{"compound": "α-Al2O3", "space_group": "R-3c", "system": "F on O's site next to F on O's site, in its lowest form at each charge", "method": "DD-r²SCAN", "remark": "not checked against measurements", "relaxation volume in charge state -2 with the Fermi level at the valence band maximum [Å^3]": 14.3, "relaxation volume ΔV_rel of the -2 charge state, Fermi energy at the conduction band edge [Å^3]": -1.8, "dΔE_f/dε for (001) in-plane biaxial strain (positive in tension), q = -2, εF = 0 at the VBM [meV/%]": -641, "lowest slope of formation energy vs. tensile strain among defect orientations, uniaxial stress along [100], charge -2, Fermi level at the valence band maximum [meV/%]": -305, "max. dE_f/dε over orientations (uniaxial stress ∥ [100], tensile ε > 0, q = -2, EF = E_VBM) [meV/%]": -115}
{"compound": "Ag", "system": "B_i, in the lowest-lying minimum on its diffusion path", "method": "RPBE", "remark": "a doubtful electronic state; the same calculation in PBEsol missed its lab check", "relaxation volume [Å^3]": 11.8}
{"compound": "4H-SiC", "system": "V_Si–F_C center, most favourable atomic arrangement for each defect charge", "method": "r²SCAN", "remark": "not checked against measurements", "relaxation volume in charge state -1 with the Fermi level at the valence band maximum [Å^3]": 4.3, "relaxation volume ΔV_rel of the -1 charge state, Fermi energy at the conduction band edge [Å^3]": 4.0, "dΔE_f/dε for (001) in-plane biaxial strain (positive in tension), q = -1, εF = 0 at the VBM [meV/%]": -62, "lowest slope of formation energy vs. tensile strain among defect orientations, uniaxial stress along [100], charge -1, Fermi level at the valence band maximum [meV/%]": -26, "max. dE_f/dε over orientations (uniaxial stress ∥ [100], tensile ε > 0, q = -1, EF = E_VBM) [meV/%]": -23}
{"compound": "C", "space_group": "Fd-3m", "system": "Ir on C's site, in its lowest form at each charge", "method": "DD-r²SCAN", "relaxation volume in charge state -1 with the Fermi level at the valence band maximum [Å^3]": 14.3, "relaxation volume ΔV_rel of the -1 charge state, Fermi energy at the conduction band edge [Å^3]": 13.4, "dΔE_f/dε for (001) in-plane biaxial strain (positive in tension), q = -1, εF = 0 at the VBM [meV/%]": -749, "lowest slope of formation energy vs. tensile strain among defect orientations, uniaxial stress along [110], charge -1, Fermi level at the valence band maximum [meV/%]": -425, "max. dE_f/dε over orientations (uniaxial stress ∥ [110], tensile ε > 0, q = -1, EF = E_VBM) [meV/%]": -316}
{"compound": "baddeleyite (ZrO2)", "system": "N_i, in the lowest-lying minimum on its diffusion path", "method": "r²SCAN", "remark": "not checked against measurements", "relaxation volume in charge state +3 with the Fermi level at the valence band maximum [Å^3]": 6.4, "relaxation volume ΔV_rel of the +3 charge state, Fermi energy at the conduction band edge [Å^3]": 6.7}
{"compound": "beta-Ga2O3", "space_group": "C2/m", "system": "interstitial H next to interstitial O, in its lowest form at each charge", "method": "r²SCAN", "remark": "the pair may not be bound; not checked against measurements", "relaxation volume in charge state +2 with the Fermi level at the valence band maximum [Å^3]": 11.6, "relaxation volume ΔV_rel of the +2 charge state, Fermi energy at the conduction band edge [Å^3]": 26.0}
{"compound": "theta-CuAl2", "space_group": "I4/mcm, tetragonal", "system": "Pt_Al", "method": "PBEsol", "remark": "not checked against measurements", "relaxation volume [Å^3]": -3.4, "biaxial strain coefficient of the formation energy, (001) plane, tensile strain positive [meV/%]": -33, "strain derivative of the defect formation energy under uniaxial tension along [100] [meV/%]": -11}
{"compound": "GaN", "system": "In_Ga, most favourable atomic arrangement for each defect charge", "method": "r²SCAN", "remark": "not checked against measurements", "Ω_rel at q = 0 [Å^3]": 7.5, "biaxial strain coefficient of the formation energy, (001) plane, tensile strain positive, charge state q = 0 [meV/%]": -144, "slope of defect formation energy vs. axial tensile strain, uniaxial stress in the [100] direction, q = 0 [meV/%]": -49}
{"compound": "bcc Ta", "system": "C_i, in the lowest-lying minimum on its diffusion path", "method": "r²SCAN", "remark": "the same calculation in PBEsol missed its lab check", "relaxation volume [Å^3]": 8.0}
{"compound": "MgO", "system": "V_Mg, most favourable atomic arrangement for each defect charge", "method": "HSEsol", "remark": "not checked against measurements", "relaxation volume in charge state -1 with the Fermi level at the valence band maximum [Å^3]": 2.4, "relaxation volume ΔV_rel of the -1 charge state, Fermi energy at the conduction band edge [Å^3]": -7.7}
{"compound": "zinc-blende ZnS", "system": "V_Zn, most favourable atomic arrangement for each defect charge", "method": "DD-r²SCAN", "remark": "not checked against measurements", "relaxation volume in charge state -2 with the Fermi level at the valence band maximum [Å^3]": -8.1, "relaxation volume ΔV_rel of the -2 charge state, Fermi energy at the conduction band edge [Å^3]": -27.9, "dΔE_f/dε for (001) in-plane biaxial strain (positive in tension), q = -2, εF = 0 at the VBM [meV/%]": 33, "strain coefficient of the formation energy for uniaxial stress along [110], tension positive, charge state q = -2, EF = VBM [meV/%]": 17}
{"compound": "Rh", "space_group": "Fm-3m, cubic", "system": "Ge_Rh", "method": "r²SCAN", "ΔV_rel, 216-site supercell [Å^3]": 0.3, "shortest defect–Rh distance [Å]": 2.69, "Bader charge on the Ge point-defect atom [e]": 0.46}
{"compound": "ZnO", "system": "V_Zn–V_O center, most favourable atomic arrangement for each defect charge", "method": "DD-r²SCAN", "remark": "not checked against measurements", "relaxation volume in charge state +1 with the Fermi level at the valence band maximum [Å^3]": 10.8, "relaxation volume ΔV_rel of the +1 charge state, Fermi energy at the conduction band edge [Å^3]": 13.2, "dΔE_f/dε for (001) in-plane biaxial strain (positive in tension), q = +1, εF = 0 at the VBM [meV/%]": -133, "lowest slope of formation energy vs. tensile strain among defect orientations, uniaxial stress along [100], charge +1, Fermi level at the valence band maximum [meV/%]": -47, "max. dE_f/dε over orientations (uniaxial stress ∥ [100], tensile ε > 0, q = +1, EF = E_VBM) [meV/%]": -26}
{"compound": "MnP-type NiSi", "space_group": "Pnma", "system": "P on Si's site next to a vacancy of Si, in the lowest form on its migration path", "method": "RPBE", "remark": "a rival form or path lies close; not checked against measurements", "relaxation volume [Å^3]": -4.7}
{"compound": "cubic Sc2O3", "system": "F_i, in the lowest-lying minimum on its diffusion path", "method": "PBEsol", "remark": "not checked against measurements", "relaxation volume in charge state -1 with the Fermi level at the valence band maximum [Å^3]": 6.5, "relaxation volume ΔV_rel of the -1 charge state, Fermi energy at the conduction band edge [Å^3]": 5.5}
{"compound": "RhAl", "space_group": "Pm-3m, cubic", "system": "Al_i", "method": "r²SCAN", "remark": "a host atom left its site as it relaxed", "ΔV_rel, 216-site supercell [Å^3]": 27.7, "shortest defect–Rh distance [Å]": 2.21}